Relaxed structures from a DFT study of the reaction O-H* + Si2H6 → O-SiH3* + SiH4 (first ligand exchange) on hydroxylated monoclinic HfO2(-111), with 2.3 terminal OH and 2.3 bridging OH per nm²

They can include metastable forms, forms that only their symmetry keeps from distorting, and reference structures, such as a clean host or a free molecule. Many lattices were held, and may come from another functional. Learned potentials proposed many of the starting structures, and made any amorphous part.

A slab (18 H, 36 Hf, 78 O and 2 Si atoms), relaxed in r2SCAN+rVV10 with the first 45 atoms held:
134
Lattice="11.8704 0 0 -4.9449 11.0328 0 0 0 27.5" pbc="T T F"
H 5.751 0.775 6.004
H 0.148 4.439 6
H 6.411 8.122 6.001
O 6.536 0.742 6.556
O 0.933 4.409 6.553
O 7.196 8.091 6.554
H 7.313 2.317 6.789
H 1.708 5.995 6.787
H -3.897 9.674 6.787
O 7.827 3.063 7.194
O 2.221 6.74 7.193
O -3.384 10.418 7.194
O 10.59 0.437 7.717
O 4.985 4.115 7.717
O -0.62 7.793 7.717
O 4.18 0.523 7.891
O -1.425 4.201 7.891
O 4.84 7.878 7.891
O 1.743 1.992 8.309
Hf 9.5 2.307 8.263
O 8.008 5.67 8.308
Hf 3.895 5.984 8.263
O 2.403 9.348 8.307
Hf -1.71 9.662 8.263
Hf 6.26 0.164 8.485
O 8.253 0.694 8.528
Hf 3.756 2.563 8.468
Hf 0.655 3.841 8.484
O 2.648 4.372 8.528
Hf -1.849 6.241 8.467
Hf 6.92 7.519 8.484
O -2.957 8.05 8.527
Hf 4.416 9.918 8.467
Hf 0.508 0.409 8.787
Hf 6.774 4.087 8.787
Hf 1.168 7.764 8.787
O 5.817 2.115 9.188
O 0.213 5.793 9.187
O 6.478 9.47 9.187
O -0.555 2.245 9.378
O 5.71 5.923 9.378
O 0.105 9.6 9.378
O 8.502 3.201 9.728
O 2.897 6.879 9.728
O -2.708 10.556 9.728
O 3.699 2.768 10.436
O -1.903 6.444 10.435
O 4.359 10.122 10.435
O 6.61 0.151 10.783
O 1.008 3.829 10.786
O 7.271 7.507 10.784
O 0.205 0.297 10.937
O 6.471 3.977 10.94
O 0.867 7.653 10.938
Hf 5.488 1.981 11.297
Hf -0.112 5.656 11.293
Hf 6.151 9.334 11.293
Hf -0.268 2.279 11.541
Hf 0.391 9.634 11.542
O 4.223 0.412 11.614
O -1.379 4.091 11.615
Hf 5.995 5.959 11.553
O 4.883 7.77 11.611
O 9.623 1.684 11.672
Hf 8.511 3.495 11.749
O 4.019 5.362 11.684
O -1.587 9.038 11.675
Hf 2.908 7.175 11.753
Hf -2.7 10.85 11.751
Hf 8.358 0.119 11.982
Hf 2.758 3.791 11.99
Hf -2.85 7.474 11.981
O 1.765 1.794 12.35
O 8.035 5.476 12.345
O 2.426 9.154 12.35
O 7.236 1.951 12.502
O 1.635 5.629 12.509
O -3.977 9.304 12.507
O 4.542 2.998 12.847
O -1.055 6.687 12.84
O 5.208 10.365 12.841
O -0.284 2.528 13.573
O 5.993 6.234 13.582
O 0.379 9.891 13.574
O 8.803 3.528 13.912
O 3.197 7.22 13.926
O -2.416 10.877 13.915
O 2.413 3.645 14.084
O -3.176 7.336 14.077
O 3.081 11.02 14.076
Hf 1.463 1.68 14.505
Hf 7.736 5.364 14.49
Hf 2.123 9.046 14.506
O 5.592 1.393 14.745
O -0.012 5.072 14.734
Hf 7.584 1.934 14.789
Hf 4.483 3.207 14.823
Hf 1.985 5.608 14.782
Hf -1.112 6.889 14.805
O 6.248 8.752 14.752
Hf -3.625 9.283 14.792
Hf 5.148 10.575 14.805
O 0.239 0.092 15.008
Hf -1.262 3.472 15.031
O 6.507 3.777 14.976
O 0.9 7.45 15
Hf -0.607 10.825 15.034
Hf 4.993 7.161 15.061
O 4.056 5.238 15.339
O 9.653 1.574 15.402
O -1.554 8.927 15.401
O 3.251 1.645 15.567
O -2.341 5.339 15.566
O 3.916 9.042 15.562
O 0.412 2.717 16.092
O 6.715 6.388 16.087
O 1.072 10.074 16.095
H 0.933 3.471 16.484
H 7.234 7.156 16.471
H 1.587 10.827 16.493
O 7.298 1.355 16.728
O 1.711 5.006 16.714
O 7.967 8.661 16.721
H 8.103 1.306 17.254
H 4.816 3.367 17.265
H 2.505 4.933 17.251
H 4.381 7.019 17.327
H -3.103 8.617 17.252
H 7.099 4.072 17.792
Si 5.688 4.124 18.216
Si 4.967 6.334 18.527
H 6.092 7.177 18.994
H 5.53 3.424 19.519
H 3.866 6.395 19.525

A slab (18 H, 36 Hf, 78 O and 2 Si atoms), relaxed in r2SCAN+rVV10 with the first 45 atoms held:
134
Lattice="11.8704 0 0 -4.9449 11.0328 0 0 0 27.5" pbc="T T F"
H 5.751 0.775 6.004
H 0.148 4.439 6
H 6.411 8.122 6.001
O 6.536 0.742 6.556
O 0.933 4.409 6.553
O 7.196 8.091 6.554
H 7.313 2.317 6.789
H 1.708 5.995 6.787
H -3.897 9.674 6.787
O 7.827 3.063 7.194
O 2.221 6.74 7.193
O -3.384 10.418 7.194
O 10.59 0.437 7.717
O 4.985 4.115 7.717
O -0.62 7.793 7.717
O 4.18 0.523 7.891
O -1.425 4.201 7.891
O 4.84 7.878 7.891
O 1.743 1.992 8.309
Hf 9.5 2.307 8.263
O 8.008 5.67 8.308
Hf 3.895 5.984 8.263
O 2.403 9.348 8.307
Hf -1.71 9.662 8.263
Hf 6.26 0.164 8.485
O 8.253 0.694 8.528
Hf 3.756 2.563 8.468
Hf 0.655 3.841 8.484
O 2.648 4.372 8.528
Hf -1.849 6.241 8.467
Hf 6.92 7.519 8.484
O -2.957 8.05 8.527
Hf 4.416 9.918 8.467
Hf 0.508 0.409 8.787
Hf 6.774 4.087 8.787
Hf 1.168 7.764 8.787
O 5.817 2.116 9.188
O 0.213 5.793 9.187
O 6.478 9.47 9.187
O -0.556 2.245 9.378
O 5.71 5.923 9.378
O 0.104 9.6 9.378
O 8.502 3.201 9.728
O 2.897 6.879 9.728
O -2.708 10.556 9.728
O 3.7 2.768 10.436
O -1.906 6.444 10.435
O 4.36 10.122 10.434
O 6.612 0.152 10.782
O 1.005 3.83 10.785
O 7.273 7.505 10.785
O 0.206 0.299 10.939
O 6.471 3.976 10.937
O 0.867 7.653 10.939
Hf 5.491 1.98 11.293
Hf -0.117 5.658 11.297
Hf 6.153 9.333 11.292
Hf 5.996 5.957 11.54
Hf 0.392 9.634 11.541
O 4.225 0.414 11.613
Hf -0.27 2.281 11.551
O -1.382 4.09 11.616
O 4.884 7.768 11.614
O 9.624 1.683 11.678
O 4.017 5.361 11.674
O -1.585 9.039 11.679
Hf -2.7 10.852 11.749
Hf 8.513 3.494 11.753
Hf 2.905 7.172 11.752
Hf 8.36 0.118 11.983
Hf 2.752 3.796 11.984
Hf -2.846 7.472 11.987
O 1.768 1.801 12.346
O 2.429 9.152 12.348
O 8.029 5.473 12.351
O 7.237 1.951 12.505
O 1.628 5.626 12.511
O -3.973 9.307 12.502
O 4.548 3.009 12.842
O -1.059 6.678 12.847
O 5.207 10.362 12.838
O -0.281 2.538 13.585
O 5.977 6.209 13.573
O 0.387 9.901 13.569
O 8.803 3.528 13.928
O 3.197 7.205 13.916
O -2.411 10.887 13.912
O 2.425 3.661 14.082
O -3.185 7.339 14.078
O 3.083 11.011 14.079
Hf 1.468 1.683 14.498
Hf 7.721 5.363 14.497
Hf 2.129 9.043 14.5
O 5.597 1.399 14.738
O 6.252 8.745 14.733
Hf 7.591 1.929 14.794
Hf 4.491 3.214 14.806
O -0.023 5.073 14.774
Hf 1.977 5.608 14.794
Hf -1.121 6.902 14.824
Hf -3.623 9.287 14.789
Hf 5.152 10.563 14.802
O 0.24 0.091 14.996
O 6.504 3.773 15.003
Hf 4.999 7.149 15.034
O 0.903 7.455 14.966
Hf -0.602 10.832 15.027
Hf -1.266 3.467 15.066
O 9.663 1.553 15.387
O 4.044 5.25 15.407
O -1.554 8.941 15.386
O 3.267 1.663 15.563
O -2.369 5.357 15.559
O 3.921 9.016 15.57
O 0.457 2.7 16.079
O 6.677 6.394 16.092
O 1.073 10.07 16.092
H 0.96 3.452 16.49
H 7.197 7.152 16.482
H 1.591 10.82 16.492
O 7.315 1.342 16.728
O 1.688 5.037 16.744
O 7.968 8.674 16.717
H -0.491 6.913 17.056
H 8.12 1.28 17.25
H 2.497 4.994 17.264
H -3.111 8.642 17.265
H 10.246 3.439 17.361
H 8.242 4.66 17.978
Si 9.668 4.451 18.306
Si -0.962 6.43 18.382
H -1.854 7.496 18.914
H 0.23 6.324 19.252
H 9.775 3.78 19.629

A slab (14 H, 36 Hf, 78 O and 1 Si atoms), relaxed in r2SCAN+rVV10 with the first 45 atoms held:
129
Lattice="11.8704 0 0 -4.9449 11.0328 0 0 0 27.5" pbc="T T F"
H 5.751 0.775 6.004
H 0.148 4.439 6
H 6.411 8.122 6.001
O 6.536 0.742 6.556
O 0.933 4.409 6.553
O 7.196 8.091 6.554
H 7.313 2.317 6.789
H 1.708 5.995 6.787
H -3.897 9.674 6.787
O 7.827 3.063 7.194
O 2.221 6.74 7.193
O -3.384 10.418 7.194
O 10.59 0.437 7.717
O 4.985 4.115 7.717
O -0.62 7.793 7.717
O 4.18 0.523 7.891
O -1.425 4.201 7.891
O 4.84 7.878 7.891
O 1.743 1.992 8.309
Hf 9.5 2.307 8.263
O 8.008 5.67 8.308
Hf 3.895 5.984 8.263
O 2.403 9.348 8.307
Hf -1.71 9.662 8.263
Hf 6.26 0.164 8.485
O 8.253 0.694 8.528
Hf 3.756 2.563 8.468
Hf 0.655 3.841 8.484
O 2.648 4.372 8.528
Hf -1.849 6.241 8.467
Hf 6.92 7.519 8.484
O -2.957 8.05 8.527
Hf 4.416 9.918 8.467
Hf 0.508 0.409 8.787
Hf 6.774 4.087 8.787
Hf 1.168 7.764 8.787
O 5.817 2.115 9.188
O 0.213 5.793 9.187
O 6.478 9.47 9.187
O -0.555 2.245 9.378
O 5.71 5.923 9.378
O 0.105 9.6 9.378
O 8.502 3.201 9.728
O 2.897 6.879 9.728
O -2.708 10.556 9.728
O 3.703 2.769 10.435
O -1.906 6.453 10.435
O 4.36 10.123 10.437
O 6.615 0.15 10.786
O 1.007 3.831 10.78
O 7.272 7.508 10.79
O 0.206 0.298 10.94
O 6.474 3.975 10.939
O 0.864 7.654 10.938
Hf 5.495 1.978 11.295
Hf -0.116 5.657 11.293
Hf 6.146 9.339 11.304
Hf -0.268 2.281 11.54
Hf 5.997 5.957 11.543
Hf 0.392 9.636 11.543
O 4.224 0.414 11.606
O -1.384 4.092 11.602
O 4.885 7.765 11.619
O 9.627 1.681 11.684
Hf 8.512 3.491 11.75
O 4.02 5.362 11.675
O -1.587 9.039 11.682
Hf -2.698 10.854 11.748
Hf 2.903 7.172 11.751
Hf 8.366 0.111 11.997
Hf 2.755 3.798 11.98
Hf -2.852 7.473 11.991
O 1.77 1.803 12.342
O 8.037 5.474 12.351
O 2.425 9.15 12.353
O 7.239 1.946 12.509
O 1.628 5.627 12.501
O -3.971 9.308 12.511
O 4.55 3.008 12.842
O -1.068 6.679 12.847
O 5.198 10.342 12.857
O -0.269 2.571 13.564
O 5.992 6.207 13.578
O 0.385 9.907 13.571
O 8.799 3.532 13.915
O 3.191 7.195 13.909
O -2.4 10.896 13.911
O 2.431 3.665 14.077
O -3.199 7.333 14.102
O 3.085 11.009 14.096
Hf 1.472 1.701 14.492
Hf 7.74 5.352 14.495
Hf 2.12 9.036 14.505
O 5.592 1.396 14.741
O -0.011 5.075 14.747
Hf 7.589 1.929 14.799
Hf 4.493 3.214 14.807
Hf 1.982 5.606 14.8
Hf -1.117 6.89 14.812
O 6.261 8.744 14.764
Hf -3.602 9.311 14.771
Hf 5.143 10.566 14.848
O 0.233 0.119 14.904
Hf -1.26 3.473 15.034
O 6.508 3.772 15.003
Hf 4.993 7.153 15.019
O 0.899 7.449 14.997
Hf -0.599 10.828 15.04
O -1.553 8.911 15.345
O 9.66 1.582 15.391
O 4.059 5.253 15.4
O 3.262 1.667 15.566
O -2.348 5.336 15.573
O 3.905 8.987 15.559
O 0.417 2.709 16.088
O 6.674 6.374 16.111
O 1.072 10.068 16.093
H 0.934 3.459 16.494
H 1.592 10.819 16.495
H 7.2 7.036 16.586
O 7.31 1.319 16.723
O 1.703 5 16.723
O -3.87 9.188 16.786
H 5.704 10.374 17.067
H 8.1 1.273 17.268
H 2.492 4.962 17.272
Si 7.004 9.998 17.76
H 0.638 0.247 18.244
H 6.557 9.155 18.897

A slab (14 H, 36 Hf, 78 O and 1 Si atoms), relaxed in r2SCAN+rVV10 with the first 45 atoms held:
129
Lattice="11.8704 0 0 -4.9449 11.0328 0 0 0 27.5" pbc="T T F"
H 5.751 0.775 6.004
H 0.148 4.439 6
H 6.411 8.122 6.001
O 6.536 0.742 6.556
O 0.933 4.409 6.553
O 7.196 8.091 6.554
H 7.313 2.317 6.789
H 1.708 5.995 6.787
H -3.897 9.674 6.787
O 7.827 3.063 7.194
O 2.221 6.74 7.193
O -3.384 10.418 7.194
O 10.59 0.437 7.717
O 4.985 4.115 7.717
O -0.62 7.793 7.717
O 4.18 0.523 7.891
O -1.425 4.201 7.891
O 4.84 7.878 7.891
O 1.743 1.992 8.309
Hf 9.5 2.307 8.263
O 8.008 5.67 8.308
Hf 3.895 5.984 8.263
O 2.403 9.348 8.307
Hf -1.71 9.662 8.263
Hf 6.26 0.164 8.485
O 8.253 0.694 8.528
Hf 3.756 2.563 8.468
Hf 0.655 3.841 8.484
O 2.648 4.372 8.528
Hf -1.849 6.241 8.467
Hf 6.92 7.519 8.484
O -2.957 8.05 8.527
Hf 4.416 9.918 8.467
Hf 0.508 0.409 8.787
Hf 6.774 4.087 8.787
Hf 1.168 7.764 8.787
O 5.817 2.115 9.188
O 0.213 5.793 9.187
O 6.478 9.47 9.187
O -0.555 2.245 9.378
O 5.71 5.923 9.378
O 0.105 9.6 9.378
O 8.502 3.201 9.728
O 2.897 6.879 9.728
O -2.708 10.556 9.728
O 3.704 2.772 10.434
O -1.905 6.457 10.436
O 4.362 10.126 10.436
O 6.616 0.149 10.786
O 1.007 3.833 10.779
O 7.274 7.51 10.79
O 0.206 0.297 10.942
O 6.474 3.977 10.94
O 0.864 7.655 10.938
Hf 5.494 1.978 11.294
Hf -0.117 5.659 11.292
Hf 6.148 9.337 11.301
Hf -0.267 2.282 11.539
Hf 5.997 5.96 11.544
Hf 0.391 9.637 11.544
O 4.223 0.414 11.6
O -1.386 4.092 11.593
O 4.884 7.765 11.608
O 9.63 1.678 11.692
Hf 8.513 3.491 11.749
O 4.022 5.363 11.68
O -1.588 9.04 11.684
Hf -2.699 10.853 11.749
Hf 2.904 7.173 11.751
Hf 8.366 0.109 11.995
Hf 2.755 3.8 11.979
Hf -2.853 7.475 11.994
O 1.772 1.804 12.339
O 8.035 5.476 12.349
O 2.425 9.149 12.353
O 7.24 1.946 12.506
O 1.628 5.629 12.502
O -3.974 9.307 12.517
O 4.548 3.005 12.84
O -1.069 6.676 12.849
O 5.191 10.319 12.86
O -0.261 2.593 13.559
O 5.998 6.236 13.581
O 0.387 9.912 13.572
O 8.806 3.535 13.911
O 3.2 7.197 13.912
O -2.388 10.9 13.91
O 2.435 3.669 14.075
O -3.197 7.34 14.108
O 3.086 11.013 14.094
Hf 1.475 1.705 14.486
Hf 7.746 5.353 14.489
Hf 2.123 9.039 14.504
O 5.595 1.399 14.743
O 0.228 0.128 14.843
Hf 7.591 1.932 14.793
Hf 4.494 3.215 14.805
O -0.008 5.079 14.756
Hf 1.984 5.609 14.801
Hf -1.115 6.893 14.813
O 6.274 8.75 14.84
Hf -3.593 9.325 14.781
Hf 5.144 10.575 14.844
Hf -1.256 3.477 15.033
O 6.508 3.773 14.981
Hf 4.993 7.152 15.037
O 0.903 7.451 14.994
Hf -0.596 10.832 15.044
O -1.545 8.912 15.345
O 9.663 1.585 15.385
O 4.061 5.255 15.405
O 3.264 1.671 15.565
O -2.348 5.338 15.574
O 3.904 8.994 15.558
O 0.417 2.703 16.088
O 6.671 6.326 16.109
O 1.079 10.071 16.095
H 0.937 3.451 16.494
H 1.598 10.821 16.496
O 7.315 1.333 16.72
O 1.708 4.997 16.724
H 7.194 6.93 16.653
O -3.813 9.304 16.804
H 5.768 10.54 17.039
H 8.107 1.289 17.264
H 2.5 4.956 17.268
Si 6.78 9.639 17.721
H 5.996 8.415 18.052
H 7.133 10.359 18.964

A slab (14 H, 36 Hf, 78 O and 1 Si atoms), relaxed in r2SCAN+rVV10 with the first 45 atoms held:
129
Lattice="11.8704 0 0 -4.9449 11.0328 0 0 0 27.5" pbc="T T F"
H 5.751 0.775 6.004
H 0.148 4.439 6
H 6.411 8.122 6.001
O 6.536 0.742 6.556
O 0.933 4.409 6.553
O 7.196 8.091 6.554
H 7.313 2.317 6.789
H 1.708 5.995 6.787
H -3.897 9.674 6.787
O 7.827 3.063 7.194
O 2.221 6.74 7.193
O -3.384 10.418 7.194
O 10.59 0.437 7.717
O 4.985 4.115 7.717
O -0.62 7.793 7.717
O 4.18 0.523 7.891
O -1.425 4.201 7.891
O 4.84 7.878 7.891
O 1.743 1.992 8.309
Hf 9.5 2.307 8.263
O 8.008 5.67 8.308
Hf 3.895 5.984 8.263
O 2.403 9.348 8.307
Hf -1.71 9.662 8.263
Hf 6.26 0.164 8.485
O 8.253 0.694 8.528
Hf 3.756 2.563 8.468
Hf 0.655 3.841 8.484
O 2.648 4.372 8.528
Hf -1.849 6.241 8.467
Hf 6.92 7.519 8.484
O -2.957 8.05 8.527
Hf 4.416 9.918 8.467
Hf 0.508 0.409 8.787
Hf 6.774 4.087 8.787
Hf 1.168 7.764 8.787
O 5.817 2.115 9.188
O 0.213 5.793 9.187
O 6.478 9.47 9.187
O -0.555 2.245 9.378
O 5.71 5.923 9.378
O 0.105 9.6 9.378
O 8.502 3.201 9.728
O 2.897 6.879 9.728
O -2.708 10.556 9.728
O 3.706 2.776 10.434
O -1.903 6.464 10.436
O 4.364 10.131 10.436
O 6.618 0.149 10.788
O 1.009 3.835 10.777
O 7.276 7.509 10.786
O 0.205 0.298 10.944
O 6.475 3.978 10.939
O 0.865 7.655 10.939
Hf 5.496 1.978 11.294
Hf -0.117 5.661 11.292
Hf 6.149 9.337 11.3
Hf -0.265 2.285 11.538
Hf 5.998 5.963 11.537
Hf 0.391 9.639 11.547
O 4.223 0.416 11.598
O -1.388 4.093 11.585
O 4.88 7.765 11.59
O 9.633 1.676 11.705
Hf 8.513 3.491 11.748
O 4.025 5.364 11.685
O -1.585 9.041 11.69
Hf 2.904 7.173 11.751
Hf -2.699 10.853 11.752
Hf 8.367 0.105 11.999
Hf 2.756 3.803 11.978
Hf -2.854 7.479 11.998
O 1.775 1.807 12.336
O 8.038 5.478 12.346
O 2.424 9.148 12.356
O 7.239 1.948 12.509
O 1.627 5.629 12.503
O -3.972 9.304 12.515
O 4.555 3.009 12.84
O -1.072 6.674 12.852
O 5.177 10.288 12.865
O -0.251 2.622 13.549
O 6.015 6.271 13.568
O 0.391 9.923 13.575
O 8.794 3.544 13.909
O 3.207 7.193 13.912
O -2.38 10.904 13.911
O 2.445 3.676 14.076
O -3.199 7.339 14.118
O 3.086 11.017 14.097
Hf 1.474 1.709 14.481
Hf 7.755 5.368 14.482
Hf 2.125 9.043 14.506
O 5.597 1.403 14.749
O 0.21 0.144 14.763
Hf 7.593 1.936 14.792
Hf 4.495 3.212 14.804
O -0.001 5.082 14.763
Hf 1.987 5.611 14.806
Hf -1.113 6.892 14.817
Hf -3.585 9.337 14.795
Hf 5.147 10.58 14.848
O 6.3 8.748 14.9
Hf -1.255 3.482 15.028
O 6.512 3.781 15.022
Hf 4.996 7.162 15.029
O 0.91 7.453 14.994
Hf -0.596 10.831 15.051
O -1.529 8.904 15.333
O 9.663 1.592 15.375
O 4.069 5.259 15.429
O 3.266 1.678 15.564
O -2.343 5.327 15.569
O 3.906 8.996 15.555
O 0.413 2.697 16.085
O 6.638 6.306 16.12
O 1.084 10.074 16.098
H 0.933 3.444 16.493
H 1.605 10.823 16.497
O 7.322 1.342 16.726
O 1.706 4.985 16.726
H 6.408 5.604 16.741
O -3.71 9.599 16.789
H 5.76 10.579 17.018
H 8.121 1.285 17.26
H 2.496 4.937 17.272
Si 6.875 9.82 17.725
H 6.224 8.553 18.144
H -4.696 10.663 18.906

A slab (14 H, 36 Hf, 78 O and 1 Si atoms), relaxed in r2SCAN+rVV10 with the first 45 atoms held:
129
Lattice="11.8704 0 0 -4.9449 11.0328 0 0 0 27.5" pbc="T T F"
H 5.751 0.775 6.004
H 0.148 4.439 6
H 6.411 8.122 6.001
O 6.536 0.742 6.556
O 0.933 4.409 6.553
O 7.196 8.091 6.554
H 7.313 2.317 6.789
H 1.708 5.995 6.787
H -3.897 9.674 6.787
O 7.827 3.063 7.194
O 2.221 6.74 7.193
O -3.384 10.418 7.194
O 10.59 0.437 7.717
O 4.985 4.115 7.717
O -0.62 7.793 7.717
O 4.18 0.523 7.891
O -1.425 4.201 7.891
O 4.84 7.878 7.891
O 1.743 1.992 8.309
Hf 9.5 2.307 8.263
O 8.008 5.67 8.308
Hf 3.895 5.984 8.263
O 2.403 9.348 8.307
Hf -1.71 9.662 8.263
Hf 6.26 0.164 8.485
O 8.253 0.694 8.528
Hf 3.756 2.563 8.468
Hf 0.655 3.841 8.484
O 2.648 4.372 8.528
Hf -1.849 6.241 8.467
Hf 6.92 7.519 8.484
O -2.957 8.05 8.527
Hf 4.416 9.918 8.467
Hf 0.508 0.409 8.787
Hf 6.774 4.087 8.787
Hf 1.168 7.764 8.787
O 5.817 2.116 9.188
O 0.213 5.793 9.187
O 6.478 9.47 9.187
O -0.556 2.245 9.378
O 5.71 5.923 9.378
O 0.104 9.6 9.378
O 8.502 3.201 9.728
O 2.897 6.879 9.728
O -2.708 10.556 9.728
O 3.699 2.765 10.431
O -1.908 6.452 10.437
O 4.362 10.123 10.435
O 6.608 0.145 10.784
O 1.006 3.826 10.78
O 7.28 7.508 10.794
O 0.209 0.293 10.942
O 6.475 3.982 10.937
O 0.864 7.659 10.943
Hf 5.493 1.979 11.289
Hf -0.119 5.658 11.296
Hf 6.151 9.332 11.289
Hf -0.268 2.276 11.536
Hf 5.999 5.963 11.541
O 4.22 0.417 11.619
O -1.383 4.083 11.601
O 4.885 7.77 11.603
Hf 0.39 9.637 11.575
O 9.626 1.672 11.675
Hf 8.512 3.487 11.749
O 4.023 5.37 11.676
O -1.59 9.037 11.698
Hf 2.901 7.18 11.75
Hf -2.692 10.85 11.752
Hf 8.353 0.113 11.983
Hf 2.755 3.806 11.967
Hf -2.834 7.46 12.011
O 1.776 1.796 12.347
O 8.032 5.472 12.362
O 2.428 9.155 12.356
O 7.231 1.943 12.494
O 1.63 5.637 12.494
O -3.977 9.302 12.519
O 4.557 3.025 12.825
O -1.07 6.644 12.853
O 5.199 10.333 12.853
O -0.276 2.533 13.561
O 5.995 6.256 13.579
O 0.384 9.915 13.595
O 8.8 3.491 13.892
O 3.201 7.204 13.911
O -2.406 10.888 13.956
O 2.432 3.687 14.05
O -3.156 7.34 14.134
O 3.085 11.028 14.083
Hf 1.471 1.705 14.495
Hf 7.743 5.355 14.493
Hf 2.088 9.043 14.508
O 5.603 1.452 14.748
O 0.009 5.026 14.741
Hf 7.592 1.94 14.798
Hf 4.499 3.266 14.782
Hf 1.997 5.606 14.797
O 6.259 8.773 14.835
Hf -3.684 9.328 14.751
Hf 5.117 10.581 14.813
Hf -1.09 6.769 14.863
O 0.211 0.119 14.951
Hf -1.267 3.424 15.039
O 6.515 3.8 14.987
Hf 4.986 7.154 15.039
O 0.914 7.416 15.015
Hf -0.601 10.952 15.099
O -1.379 8.887 15.309
O 9.66 1.562 15.416
O 4.066 5.278 15.412
O 3.268 1.766 15.523
O 9.517 5.224 15.544
O 3.908 9.016 15.558
O 0.425 2.698 16.088
O 6.694 6.387 16.102
O 1.108 10.096 16.082
H 0.941 3.456 16.486
H 1.621 10.819 16.528
H 7.235 7.052 16.565
O 7.312 1.381 16.732
O 1.713 4.965 16.709
O -3.464 8.908 16.724
H -1.511 10.528 16.843
H -1.539 7.265 16.908
Si -1.842 8.844 16.952
H 8.09 1.362 17.296
H 2.484 4.927 17.282
H -1.298 8.953 18.326

A slab (14 H, 36 Hf, 78 O and 1 Si atoms), relaxed in r2SCAN+rVV10 with the first 45 atoms held:
129
Lattice="11.8704 0 0 -4.9449 11.0328 0 0 0 27.5" pbc="T T F"
H 5.751 0.775 6.004
H 0.148 4.439 6
H 6.411 8.122 6.001
O 6.536 0.742 6.556
O 0.933 4.409 6.553
O 7.196 8.091 6.554
H 7.313 2.317 6.789
H 1.708 5.995 6.787
H -3.897 9.674 6.787
O 7.827 3.063 7.194
O 2.221 6.74 7.193
O -3.384 10.418 7.194
O 10.59 0.437 7.717
O 4.985 4.115 7.717
O -0.62 7.793 7.717
O 4.18 0.523 7.891
O -1.425 4.201 7.891
O 4.84 7.878 7.891
O 1.743 1.992 8.309
Hf 9.5 2.307 8.263
O 8.008 5.67 8.308
Hf 3.895 5.984 8.263
O 2.403 9.348 8.307
Hf -1.71 9.662 8.263
Hf 6.26 0.164 8.485
O 8.253 0.694 8.528
Hf 3.756 2.563 8.468
Hf 0.655 3.841 8.484
O 2.648 4.372 8.528
Hf -1.849 6.241 8.467
Hf 6.92 7.519 8.484
O -2.957 8.05 8.527
Hf 4.416 9.918 8.467
Hf 0.508 0.409 8.787
Hf 6.774 4.087 8.787
Hf 1.168 7.764 8.787
O 5.817 2.116 9.188
O 0.213 5.793 9.187
O 6.478 9.47 9.187
O -0.556 2.245 9.378
O 5.71 5.923 9.378
O 0.104 9.6 9.378
O 8.502 3.201 9.728
O 2.897 6.879 9.728
O -2.708 10.556 9.728
O 3.699 2.771 10.434
O -1.905 6.448 10.438
O 4.364 10.122 10.436
O 6.612 0.149 10.78
O 1.003 3.833 10.782
O 7.276 7.51 10.79
O 0.207 0.295 10.941
O 6.471 3.976 10.937
O 0.864 7.653 10.939
Hf 5.49 1.981 11.293
Hf -0.119 5.659 11.301
Hf 6.153 9.333 11.294
Hf -0.269 2.28 11.541
Hf 5.997 5.958 11.541
Hf 0.392 9.635 11.54
O 4.22 0.416 11.605
O -1.382 4.089 11.617
O 4.885 7.77 11.614
O 9.625 1.678 11.674
O 4.019 5.364 11.677
O -1.588 9.041 11.687
Hf 8.51 3.489 11.751
Hf 2.904 7.173 11.752
Hf -2.699 10.857 11.75
Hf 8.359 0.114 11.985
Hf 2.751 3.799 11.982
Hf -2.843 7.466 11.999
O 1.764 1.807 12.343
O 2.432 9.151 12.349
O 8.03 5.47 12.351
O 7.235 1.944 12.498
O 1.629 5.629 12.505
O -3.972 9.303 12.523
O 4.545 3.014 12.838
O -1.065 6.674 12.861
O 5.214 10.357 12.85
O -0.283 2.528 13.575
O 5.984 6.224 13.572
O 0.406 9.928 13.559
O 8.793 3.511 13.908
O 3.189 7.209 13.919
O -2.425 10.915 13.908
O 2.421 3.662 14.08
O -3.193 7.321 14.099
O 3.089 11.015 14.082
Hf 1.464 1.695 14.507
Hf 7.729 5.351 14.498
Hf 2.119 9.044 14.506
O 5.593 1.409 14.719
O -0.017 5.07 14.749
Hf 7.586 1.929 14.794
Hf 4.488 3.221 14.804
Hf 1.975 5.611 14.8
Hf -1.124 6.88 14.845
O 6.26 8.753 14.784
Hf -3.617 9.296 14.768
Hf 5.149 10.569 14.815
O 0.246 0.091 15.022
Hf -1.268 3.464 15.037
O 6.501 3.775 14.999
Hf 4.995 7.148 15.031
O 0.894 7.453 15
Hf -0.599 10.85 15.017
O -1.531 8.955 15.27
O 9.659 1.568 15.406
O 4.053 5.255 15.395
O 3.265 1.674 15.566
O -2.36 5.299 15.555
O 3.916 9.021 15.566
O 0.413 2.718 16.094
O 6.669 6.379 16.097
O 1.063 10.082 16.084
H 0.928 3.473 16.495
H 7.192 7.118 16.486
H 1.578 10.83 16.495
O 7.29 1.335 16.718
O 1.699 5.005 16.722
O -3.706 8.646 16.725
H -1.532 7.278 17.242
H 8.07 1.3 17.28
H 2.484 4.965 17.276
Si -2.453 8.377 17.727
H -1.611 9.575 17.978
H -2.975 7.874 19.023
